First-principles data

Compound & Symmetry & System & Functional & Result \\
\hline
GeSiO4 & Cmmm & -1% biaxial strain in the (100) plane & GW (G0W0 from PBEsol) & calculated E_g 5.42 eV \\
Sc2TaVO8 & I-4 & +3% biaxial strain in the (001) plane, other dimensions held & r2SCAN+rVV10 & harmonic mean of the directional hole effective masses 2.257 mₑ; strain energy per atom 26.40 meV/atom; direction-averaged in-plane stress σ_ip (positive for tension) 12.17 GPa \\
LaYO3 (lanthanum yttrium oxide) & P3m1 & at a pressure of 10 GPa & LDA & average volume per atom 13.5 Å³ per atom \\
CoMo2NiSi2 & R-3m & - & r2SCAN & density of states within about 0.2 eV of the Fermi energy 0.452 states/eV per atom; degree of spin polarisation around E_F 28.59 %; largest atomic spin magnetic moment 1.456 Bohr magnetons \\